Calculated properties

With r2SCAN+U shifted to the HSE06 gap, we obtain for YbCrTeO6 (P-31c) a refractive index at long wavelengths of 1.93, an electronic permittivity of 3.73, a refractive index at 589 nm of 1.98, a birefringence at long wavelengths of 0.074, a birefringence at 589 nm of 0.094 and a Abbe number of 22. With r2SCAN meta-GGA, we obtain for Sc$_{3}$Ga$_{4}$Ge$_{2}$ (P$\bar{6}$2m, No. 189) a resistivity times mean free path along worst axis of 33.9 ×10⁻¹⁶ Ω m². With r2SCAN+rVV10, we obtain for SiTe$_{2}$ (I$\bar{4}$2d, No. 122) a bulk modulus of 20 GPa. Calculations on Ti$_{8}$Sb (I4/mmm, No. 139) with r2SCAN meta-GGA yield a colour CIELAB (L*) of 76, a colour CIELAB (a*) of 5, a colour CIELAB (b*) of 0.00 and a colour CIELAB (C*) of 5.